Computed values

clean Cu(110) surface after uptake of 11.2 O atoms/nm², 0.72 nm² cell
functional: rev-vdW-DF2//r2SCAN+rVV10
remark: a rebuilt layer, which a real surface needn't reach; r2SCAN+rVV10 missed its lab check on level shifts; r2SCAN+rVV10's magnetism here may be an artefact
work function: 5.05 eV
Φ(modified) − Φ(unmodified): 0.32 eV

Os lattice-matched in-plane to an Mg(0001) substrate, 3 monolayers
functional: r2SCAN+rVV10
work function: 4.54 eV
shortest bond from the contact layer to a substrate Mg atom: 2.77 Å
top-layer spin magnetic moment per atom (Hirshfeld, absolute value): 0.00 μ_B
top-layer εd relative to EF: -1.41 eV

Ru(10-15) bearing an acac adlayer, 1.35 nm² cell, acac: acetylacetonate
functional: rev-vdW-DF2
remark: a forced packing, past saturation
eΦ at an adsorbate coverage of 5.2 per nm²: 4.64 eV
mean Bader partial charge summed over each adsorbate, at 5.2 adsorbates per square nanometer: -0.57 e

an adlayer of CO on Si/Ti-terminated C54-TiSi2(131) (axes a < b < c), 1.11 nm² cell
functional: rev-vdW-DF2
remark: the surface itself rearranges; a forced packing, past saturation
eΦ at an adsorbate coverage of 14.5 per nm²: 5.96 eV
mean Bader partial charge summed over each adsorbate, at 14.5 adsorbates per square nanometer: -0.61 e

an adlayer of C2H5 on Al/Sc-terminated Al3Sc(111), 1.16 nm² cell
functional: rev-vdW-DF2
remark: at best metastable in rev-vdW-DF2; a forced packing, past saturation
eΦ at an adsorbate coverage of 12.1 per nm²: 3.65 eV
mean Bader partial charge summed over each adsorbate, at 12.1 adsorbates per square nanometer: -0.67 e

CH3(ads) on NiAl(110), mixed Al–Ni termination, 0.94 nm² cell
functional: rev-vdW-DF2
remark: lies above a mixture of thinner and denser layers in rev-vdW-DF2
eΦ at an adsorbate coverage of 3.2 per nm²: 4.30 eV
mean Bader partial charge summed over each adsorbate, at 3.2 adsorbates per square nanometer: -0.61 e
eΦ at an adsorbate coverage of 5.3 per nm²: 4.12 eV
mean Bader partial charge summed over each adsorbate, at 5.3 adsorbates per square nanometer: -0.61 e
eΦ at an adsorbate coverage of 6.4 per nm²: 3.91 eV
mean Bader partial charge summed over each adsorbate, at 6.4 adsorbates per square nanometer: -0.62 e

overlayer of iodine adatoms on the ZrSi2(021) slab terminated by Si (bulk axes c < a < b), 0.92 nm² cell
functional: rev-vdW-DF2
eΦ at an adsorbate coverage of 1.1 per nm²: 4.74 eV
mean Bader partial charge summed over each adsorbate, at 1.1 adsorbates per square nanometer: -0.44 e
eΦ at an adsorbate coverage of 2.2 per nm²: 4.54 eV
mean Bader partial charge summed over each adsorbate, at 2.2 adsorbates per square nanometer: -0.44 e
eΦ at an adsorbate coverage of 3.3 per nm²: 4.34 eV
mean Bader partial charge summed over each adsorbate, at 3.3 adsorbates per square nanometer: -0.43 e

an adlayer of CH on Co/Si-terminated CoSi(100), 1.17 nm² cell
functional: rev-vdW-DF2
eΦ at an adsorbate coverage of 0.9 per nm²: 4.69 eV
mean Bader partial charge summed over each adsorbate, at 0.9 adsorbates per square nanometer: -1.59 e
eΦ at an adsorbate coverage of 3.4 per nm²: 4.39 eV
mean Bader partial charge summed over each adsorbate, at 3.4 adsorbates per square nanometer: -1.57 e
eΦ at an adsorbate coverage of 5.1 per nm²: 4.19 eV
mean Bader partial charge summed over each adsorbate, at 5.1 adsorbates per square nanometer: -1.57 e

cubic Mo in Im-3m, freestanding 1.12-nm-thick (110)-oriented thin film, 5 atomic layers, with 7.1 Cl atoms/nm² adsorbed in an ordered layer on the top face
functional: PBEsol on rescaled r2SCAN geometries
remark: this method missed its lab check on elements' work functions
mean work function φ (upper and lower surfaces): 4.57 eV

cubic Pt in Fm-3m, free-standing [111] NW (diameter 0.58 nm), 12 atoms per repeat
functional: r2SCAN on rescaled PBEsol geometries
remark: this method missed its lab check on elements' work functions
work function: 5.20 eV

tetragonal Al2Cu in I4/mcm, freestanding 1.84-nm-thick (110)-oriented thin film, 17 atomic layers, both faces Al-terminated and cut 1.35 Å above the next Al layer, with 4.9 N atoms/nm² adsorbed in an ordered layer on the top face
functional: RPBE on rescaled r2SCAN geometries
remark: this method missed its lab check on elements' work functions
mean work function φ (upper and lower surfaces): 4.37 eV

initially bare Ir(111), after adsorbing 1.3 I per nm², 0.76 nm² cell
functional: RPBE//r2SCAN+rVV10
remark: r2SCAN+rVV10 missed its lab check on level shifts
work function: 4.64 eV
Φ(modified) − Φ(unmodified): -0.72 eV